DFT results

formula	symmetry	system	method	result	experiment
Sc₂PS	P4/mmm	-	r2SCAN, from the Fermi surface	mean plasma frequency 4.97 eV	-
Ti₂V₈O₁₅	C2/c	-	r2SCAN meta-GGA	bulk modulus 219 GPa	-
KBaIn₂Nb₄O₁₂	R-3m	-	r2SCAN meta-GGA	net magnetic moment 0.00 μB per atom	-
YZr₂N₃	P-3m1	-	r2SCAN meta-GGA	density 6.79 g/cm³; energy above competing phases 9 meV/atom; cohesive energy 6.94 eV/atom; states at Fermi level 0.26 per eV per atom	-
YTaOsPtSb2	Pmn21	-	r2SCAN meta-GGA	volume 21.7 Å³ per atom	-
α-zirconium nitride iodide	-	-	rev-vdW-DF2	density 5.29 g/cm³; energy above competing phases -116 meV/atom	density = 5.31 g/cm³ (FeOCl type, X-ray density, X-ray powder diffraction)
Na12Mg8GeTe12	Im-3	-	r2SCAN meta-GGA	formation energy -0.97 eV per atom	-
ZnTcO₃	Pca2₁	-	HSE06 hybrid DFT	calculated least direct gap 2.77 eV	-
Ba₁₂CoHf₁₀TaO₃₆	R3m	(10-17) face, spin-unpolarized	r2SCAN+rVV10	surface energy 1.45 J/m²	-
LaGaGeO5	C2/c	-	HSE06 hybrid DFT	calculated least direct gap 5.11 eV	-
KInTe₂	I4/mcm	-	HSE06 hybrid DFT	calculated least direct gap 1.99 eV; calculated band gap with spin-orbit coupling 1.58 eV	-
YZnSn	P6₃/mmc	(0001) face	GGA-PBEsol	surface energy 1.30 J/m²	-